- Nb5B2P (I4/mcm): r2SCAN bulk modulus B$_0$ 239 GPa